Calculated properties

Compound; Symmetry; System; Functional; Remark; Result
TaC; Fm-3m; cleavage on the (110) plane, cut between atomic planes 1.58 Å apart, with Ta and C outermost on both sides; RPBE on rescaled r2SCAN geometries; "not checked against measurements; may be of another magnetic state; may depend on the slab's thickness"; relaxed cleavage energy (sum over both faces, 1×1 cell) 5.99 J/m^2
reaction Ta((CH3)3CN)(N(CH3)2)* → Ta(N(CH3)2)* + (CH3)3CN* on Si-terminated TaSi2(10-12); -; -; rev-vdW-DF2; -; "stretched Ta-N bond length in the TS geometry (bond breaking) 3.22 Å; magnitude of the TS imaginary frequency with the slab atoms held fixed 37 cm^-1; Q_ads^TS (Bader, net) -0.61 e; zero-point energy correction to the forward activation energy -0.03 eV"
(0001)-oriented β-Si₃N₄ surface functionalized with chlorine at 6.0 atoms/nm² and NH at 6.0 groups/nm²; -; reaction aniline → NHPh* + H* (by N-H scission, opening one of the surface's Si-N bonds), 1.50 nm² cell; HSE06-D3(BJ)//r2SCAN+rVV10; "r2SCAN+rVV10 missed its lab check on barriers; a higher saddle may lie on the way"; "activation barrier from the adsorbed state 2.79 eV; apparent activation energy relative to the separated reactants 2.33 eV"
the gas-phase dissociative ionization e⁻ + Ga(NCO)3 → Ga(NCO)2⁺ + NCO + 2 e⁻; -; -; PBE0-D3(BJ)//ωB97X-D3(BJ); not checked against measurements; thermochemical reaction threshold ΔE(0 K) 12.18 eV
an extra Pt atom in amorphous Ta4N5; -; relaxed from the largest voids, mean over sites; r2SCAN; "this method missed its lab check; a learned potential made the glass; other atoms move most in some hops; some hops end in hardly any well; single hops understate the barrier to diffusion"; "activation energy of the lowest-barrier elementary jump 1.72 eV; dissolution energy at the saddle point of the lowest-barrier hop, relative to bulk Pt 1.81 eV"
Ga vacancy near the interface of Al2O3 on GaN(0001); -; 6.1 Å into the GaN from interface 1, the Ga face, (0001), of GaN against Al2O3, at a site bonded to 4 N; HSE06; "one site in one model; not converged with the cell's size; this method missed its lab check; includes rebonding"; "Franck–Condon (vertical) charge transition level, -2 → -3, above the GaN valence band edge 2.92 eV; reorganization energy in the final charge state, q = -2 → -3 0.89 eV; Franck–Condon (vertical) charge transition level, -3 → -2, above the GaN valence band edge 1.47 eV; reorganization energy in the final charge state, q = -3 → -2 0.57 eV; ΔQ = (Σ m_i ΔR_i²)^½ between charge states -2 and -3 6.3 amu^½ Å"
LuAu₂; I4/mmm; r2SCAN structure; r2SCAN + Boltzmann transport with a constant mean free path; this method missed its lab check; "weak-field ordinary Hall coefficient at 295 K with the magnetic field along the a axis -1.91 ×10⁻¹⁰ m³/C; R_H (ordinary, B → 0, B ∥ c, T = 295 K, negative if electron-like) 3.26 ×10⁻¹⁰ m³/C; 295 K ordinary Hall coeff. (low field, avg. over directions, − for electrons, + for holes) -0.188 ×10⁻¹⁰ m³/C"
amorphous In-Ga-Zn-O (In:Ga:Zn = 5:1:3); -; "O atom (bonded to 3 In and 1 Zn; 2.84 Å from the defect) at an O vacancy holding two H (charge 0; as two H on metals; the missing O was bonded to 2 In and 1 Zn; nearest metals In at 2.1 Å, In at 2.1 Å, Zn at 2.2 Å, In at 3.2 Å and Zn at 3.2 Å)"; r2SCAN; "not checked against measurements; a learned potential made the glass; with the core hole its sign may differ"; "initial-state O 1s core-level binding energy shift relative to the O average in the defect-free film -0.13 eV; O 1s binding energy shift without final-state effects, relative to the same atom in the absence of the defect -0.11 eV"
hydroxylated m-ZrO₂(1̄11) with 4.5 bridging OH/nm²; -; full inhibitor layer of butanal (bound by butanal + H* → C4H9O*), 1.33 nm² cell, 3.0 molecules per nm²; r2SCAN+rVV10; this method missed its lab check on layers' densities and losses; "mean ΔE_r per molecule -1.47 eV; reaction energy for refilling the vacancy left by the most weakly bound molecule -1.36 eV"
adsorbed CH₃OH on Ni/Si-terminated NiSi(111); -; -; optB88-vdW//rev-vdW-DF2; the same calculation in rev-vdW-DF2 missed its lab check on binding energies; "free energy of adsorption with harmonic vibrational contributions at 200 °C and 10 Pa 0.38 eV; free energy of adsorption with harmonic vibrational contributions at 300 °C and 10 Pa 0.62 eV; free energy of adsorption with harmonic vibrational contributions at 400 °C and 10 Pa 0.86 eV"
(112̄0)-plane 180° domain wall of wz-Al₀.₈₇₅La₀.₁₂₅N; -; the armchair inversion boundary, one random arrangement of 240 sites; r2SCAN on r2SCAN+rVV10 geometries; not checked against measurements; "domain wall energy 255 mJ/m²; average domain wall migration barrier per unit area for a one-step advance of a flat wall 258 mJ/m²"
excess chlorine atom in a-MoN; -; mean over cells, at the most stable site; r2SCAN; "a most stable site has a host atom moved to another place, and a lower one may have been missed; a learned potential made the glass"; "distance from Cl to the nearest host atom 2.46 Å; coordination number of Cl 5"
cubic BAs; F-43m; C on As's site, charge -1, no free-carrier scattering; HSE06 (partly with r2SCAN force constants) + T-matrix and Boltzmann transport; "the same calculation in r2SCAN missed its lab check on dopants that give free carriers; from a small supercell, whose images affect the defect strongly"; "lattice heat conductivity for 1 × 10¹⁷ defects per cubic centimetre at 300 K 1600 W/m·K; phonon heat conductivity for 1 × 10¹⁸ defects per cubic centimetre at 300 K 1410 W/m·K; lattice thermal conductivity (LTC) with 1 × 10^19 defects/cm^3 at T = 300 K 735 W/m·K; 300 K lattice thermal conductivity at a defect density of 1E20 cm-3 230 W/m·K; lattice part of the thermal conductivity at 300 K with 1 × 10²¹ defects per cm³ 83.2 W/m·K"
pair of neutral Si and I atoms in vacuum; -; lowest electronic state found, spin-unrestricted; scalar-relativistic r2SCAN; -; "total spin squared ⟨S²⟩ at an interatomic distance of 0.25 Å 0.75; total spin squared ⟨S²⟩ at an interatomic distance of 0.3 Å 0.75; total spin squared ⟨S²⟩ at an interatomic distance of 0.35 Å 0.75; total spin squared ⟨S²⟩ at an interatomic distance of 0.4 Å 0.85; total spin squared ⟨S²⟩ at an interatomic distance of 0.45 Å 3.76; total spin squared ⟨S²⟩ at an interatomic distance of 0.5 Å 3.76"
reaction CHCHCHCHCHO* + O* → CHCHCHCHCO* + OH* on the Rh(111) surface; -; -; optB88-vdW//rev-vdW-DF2; "the same calculation in rev-vdW-DF2 missed its lab check; a lower path, on which other bonds change too, may exist"; transition-state energy relative to the separately adsorbed reactants 1.77 eV
amorphous In-Ga-Zn-O (In:Ga:Zn = 4:1:1); -; "Ga atom (bonded to 4 O; 2.48 Å from the defect) at interstitial H (charge -1; as a hydroxyl; nearest metals Ga at 2.5 Å, Zn at 2.7 Å, In at 2.7 Å, Zn at 3.1 Å and In at 3.2 Å)"; r2SCAN; "not checked against measurements; a learned potential made the glass; it may ionize in a larger cell; metals trap two of the electrons, and in HSE06 such forms are almost never as stable as charge +1; without the cell's charged background, about 0.2 eV higher per unit of positive charge; with the core hole its sign may differ"; "initial-state Ga 1s core-level binding energy shift relative to the Ga average in the defect-free film 0.16 eV; Ga 1s binding energy shift without final-state effects, relative to the same atom in the absence of the defect 0.40 eV"